| crystal | space group | system | theory | formation energy [eV] |
|---|---|---|---|---|
| Tl₂TiO₅ | Pnma, no. 62 | neutral O vacancy, in the oxygen-rich limit | r2SCAN meta-GGA | 0.98 |
| FeV₂N₃ | P6̄m2, no. 187 | neutral N vacancy, in the nitrogen-rich limit | r2SCAN meta-GGA | 0.52 |
| MoSe₂ | R3m, no. 160 | neutral Se vacancy, in the selenium-rich limit | HSE06+D3 | 3.32 |
| Ba₁₀CuB₅N₁₂ | P4₂/mnm, no. 136 | neutral Ba vacancy, in the barium-rich limit | r2SCAN meta-GGA | 2.35 |
| In₅Ga₃N₈ | P4̄, no. 81 | neutral Ga vacancy, in the gallium-rich limit | r2SCAN meta-GGA | 6.32 |
| La19Ir4In17 | P4/m | neutral In vacancy, In-rich | r2SCAN meta-GGA | 1.48 |
| MnCoAl₂ | R3̄m, no. 166 | neutral Mn vacancy, in the manganese-rich limit | r2SCAN meta-GGA | 0.52 |
| Ba₄InAs₃Te | Pbam, no. 55 | neutral Te vacancy, in the tellurium-rich limit | r²SCAN+rVV10 | 4.30 |